cubic Pd in No. 225, argon interstitial defect (Ar<sub>i</sub>), another low site, Ar next to 6 Pd, host Pd displaced off the lattice sites, 1.38 Å from the nearest ideal Pd site
functional: DFT (r2SCAN)
remark: not checked against measurements; run without spin, though r2SCAN would give the crystal moments; the small cell strains the interstitial, raising its energy
relative energy (above r2SCAN's most stable site, which has Ar next to 13 Pd, host Pd displaced off the lattice sites; without zero-point energy): 0.08 eV

unpassivated AlN(10-10) surface, reaction ZnEt2 → ZnEt* + Et* (dissociative adsorption), 0.93 nm² cell
functional: r2SCAN+rVV10
remark: not checked against measurements
reaction energy (from the separated reactants to the product): -2.84 eV